Simulation summary

Compound	Symmetry	Method	Reflectivity (450 nm) [%]	Reflectivity (550 nm) [%]	Reflectivity (633 nm) [%]	Reflectivity (650 nm) [%]
hexagonal Mg3Ag3Ga2	P-62m	r²SCAN	74	74	68	71
Ta13W3	Amm2	r²SCAN	46	45	46	47
monoclinic Ca2CuSi2	C2/m	r²SCAN	46	43	41	40
tetragonal La2Pd4InAs3	P-4m2	r²SCAN	43	48	47	46